| Compound | Symmetry | Functional | Result |
|---|---|---|---|
| CdSnAsP | I212121 | r2SCAN+rVV10 | mean Bader charge (Cd) 0.60 e; mean Bader charge (Sn) 0.95 e; mean Bader charge (As) -0.70 e; mean Bader charge (P) -0.84 e |
| Co2BeGe | Fm-3m | r2SCAN | mean Bader charge (Co) -0.74 e; mean Bader charge (Be) 1.55 e; mean Bader charge (Ge) -0.07 e |
| SrCaZn2F8 | I-4 | r2SCAN | mean Bader charge (Sr) 1.73 e; mean Bader charge (Ca) 1.71 e; mean Bader charge (Zn) 1.49 e; mean Bader charge (F) -0.80 e |
| PbMn2F8 | I-42m | r2SCAN+U | mean Bader charge (Pb) 1.71 e; mean Bader charge (Mn) 2.05 e; mean Bader charge (F) -0.73 e |
| BaCa2O3 | P-3m1 | r2SCAN | mean Bader charge (Ba) 1.45 e; mean Bader charge (Ca) 1.54 e; mean Bader charge (O) -1.51 e |
| Ca3Co4Ga4 | I-43m | r2SCAN | mean Bader charge (Ca) 1.36 e; mean Bader charge (Co) -0.46 e; mean Bader charge (Ga) -0.55 e |
| Sr3RhC4 | C2/m | r2SCAN | mean Bader charge (Sr) 1.42 e; mean Bader charge (Rh) -0.66 e; mean Bader charge (C) -0.90 e |
| C9H14CuF3O3S | P-1 | r2SCAN+rVV10 | mean Bader charge (Cu) 0.80 e; mean Bader charge (H) 0.01 e; mean Bader charge (C) 0.19 e; mean Bader charge (O) -1.38 e; mean Bader charge (S) 3.45 e; mean Bader charge (F) -0.67 e |
| CaPtBi | P63mc | r2SCAN | mean Bader charge (Ca) 1.39 e; mean Bader charge (Pt) -1.27 e; mean Bader charge (Bi) -0.13 e |
| Rb2PbCr2O8 | R-3m | r2SCAN | mean Bader charge (Rb) 0.89 e; mean Bader charge (Pb) 1.59 e; mean Bader charge (Cr) 2.17 e; mean Bader charge (O) -0.96 e |
| Ni4AlSi | C2/m | r2SCAN | mean Bader charge (Ni) -0.65 e; mean Bader charge (Al) 2.01 e; mean Bader charge (Si) 0.58 e |
| PtAg4Au3 | C2/m | r2SCAN | mean Bader charge (Pt) -0.29 e; mean Bader charge (Ag) 0.18 e; mean Bader charge (Au) -0.15 e |
| AuZn7 | Fm-3m | r2SCAN | mean Bader charge (Au) -0.86 e; mean Bader charge (Zn) 0.12 e |
| Sr2AuGa3 | Pmm2 | r2SCAN | mean Bader charge (Sr) 1.41 e; mean Bader charge (Au) -1.25 e; mean Bader charge (Ga) -0.52 e |
| RbNa2H3 | Immm | r2SCAN | mean Bader charge (Rb) 0.78 e; mean Bader charge (Na) 0.82 e; mean Bader charge (H) -0.81 e |
| B2TeO6 | P21/c | r2SCAN | mean Bader charge (B) 2.42 e; mean Bader charge (Te) 3.53 e; mean Bader charge (O) -1.40 e |
| YCuGa2 | Cmmm | r2SCAN | mean Bader charge (Y) 1.70 e; mean Bader charge (Cu) -0.66 e; mean Bader charge (Ga) -0.52 e |
| cubic CsSrCl3 | - | r2SCAN+rVV10 | mean Bader charge (Cs) 0.90 e; mean Bader charge (Sr) 1.61 e; mean Bader charge (Cl) -0.84 e |
| K8HBr3Cl4 | R-3m | r2SCAN+rVV10 | mean Bader charge (K) 0.84 e; mean Bader charge (H) -0.80 e; mean Bader charge (Br) -0.83 e; mean Bader charge (Cl) -0.85 e |
| Sc2RhAg | P4/mmm | r2SCAN | mean Bader charge (Sc) 1.56 e; mean Bader charge (Rh) -1.83 e; mean Bader charge (Ag) -1.29 e |
| C18H14Cl2N2Zn | P-1 | r2SCAN+rVV10 | mean Bader charge (N) -1.35 e; mean Bader charge (H) 0.09 e; mean Bader charge (Zn) 1.19 e; mean Bader charge (C) 0.09 e; mean Bader charge (Cl) -0.69 e |
| HAs2PO6 | P21/c | r2SCAN+rVV10 | mean Bader charge (H) 0.63 e; mean Bader charge (As) 1.90 e; mean Bader charge (P) 3.87 e; mean Bader charge (O) -1.38 e |
| Pd5Ga | Cmmm | r2SCAN | mean Bader charge (Pd) -0.14 e; mean Bader charge (Ga) 0.72 e |
| NiC6N2H4Br2 | Pmc21 | r2SCAN+rVV10 | mean Bader charge (Ni) 1.10 e; mean Bader charge (C) 0.36 e; mean Bader charge (N) -1.32 e; mean Bader charge (H) 0.12 e; mean Bader charge (Br) -0.57 e |